B4 ZnO, N interstitial, charge 0, spin 1/2, about Cs symmetry, nucleus: Zn with 1 N at 1.93 Å and 3 O at 1.96 to 1.97 Å, 1.93 Å from the atom with the most spin; PBEsol on HSE06 geometries (remark: the isotropic part lacks core polarization); isotropic hyperfine coupling constant of ⁶⁷Zn -24.5 MHz; Zn-67 anisotropic HFCC A_dip (A∥ = A_iso + 2A_dip) -1.66 MHz